First-principles data

r2SCAN+rVV10 run on strontium antimonide SrSb in P63/mmc finished: modulus of the antimony nuclear quadrupole coupling e²Qq/h = 666 MHz, highest NQR transition frequency for Sb = 200 MHz
r2SCAN+U run on CuO6SbTe in P-31c finished: modulus of the oxygen nuclear quadrupole coupling e²Qq/h = 7.32 MHz, highest NQR transition frequency for O = 2.02 MHz
DFT (r2SCAN) run on intermetallic MnNi2Zn2 in C2/m finished: modulus of the nickel nuclear quadrupole coupling e²Qq/h = 3.21 MHz, highest NQR transition frequency for Ni = 1.70 MHz, Zn-site Vzz = -1.54 ×10²¹ V/m², EFG asymmetry parameter η at the Zn site = 0.49, modulus of the zinc nuclear quadrupole coupling e²Qq/h = 4.55 MHz, highest NQR transition frequency for Zn = 1.31 MHz
DFT (r2SCAN) run on cesium rubidium mercury fluoride CsRb2HgF6 in P21/c finished: modulus of the rubidium nuclear quadrupole coupling e²Qq/h = 14.9 MHz, highest NQR transition frequency for Rb = 7.89 MHz
DFT (r2SCAN) run on intermetallic LaPtAl in P-62m finished: modulus of the aluminum nuclear quadrupole coupling e²Qq/h = 5.71 MHz, highest NQR transition frequency for Al = 1.59 MHz
DFT (r2SCAN) run on gadolinium chromium silicide GdCr2Si2 in I4/mmm finished: modulus of the chromium nuclear quadrupole coupling e²Qq/h = 7.22 MHz, highest NQR transition frequency for Cr = 3.61 MHz, Si-site Vzz = 2.10 ×10²¹ V/m², EFG asymmetry parameter η at the Si site = 0.29
r2SCAN+rVV10 run on rubidium thulium copper bromide Rb3Tm2Cu4Br13 in Pn-3 finished: modulus of the copper nuclear quadrupole coupling e²Qq/h = 0.356 MHz, highest NQR transition frequency for Cu = 0.178 MHz
r2SCAN+U run on α-CoV2O6 in C2/m finished: modulus of the vanadium nuclear quadrupole coupling e²Qq/h = 7.01 MHz, highest NQR transition frequency for V = 1.47 MHz